{"formula": "KGaH", "sg": "R-3m", "xc": "MACE-MPA-0 (machine-learned potential)", "elastic tensor component C44 [GPa]": 12.28, "Poisson's ratio (Voigt–Reuss–Hill average)": 0.247, "polycrystalline longitudinal elastic wave velocity vl [km/s]": 3.623, "shear sound speed (polycrystalline) [km/s]": 2.100, "elastic Debye temperature θD [K]": 248.4}
{"formula": "HfWPtS₆", "sg": "P3m1", "xc": "r2SCAN+rVV10", "remark": "without LO-TO splitting", "highest Γ-point phonon frequency [cm-1]": 360}
{"formula": "Cs₂PbSeSO₈", "sg": "R3m", "xc": "TM", "average electron effective mass [m_0]": 0.80}
{"formula": "Pb₃Zn₂Se₅", "sg": "R3m", "case": "+2% biaxial strain in the (0001) plane, other dimensions held", "xc": "rVV10", "remark": "without LO-TO splitting", "highest Γ-point phonon frequency [cm-1]": 216}